Compound  Space group  Theory  Hole effective mass mh* harmonically averaged over directions [m₀]
Ga2BN3  Amm2  r2SCAN+rVV10  2.886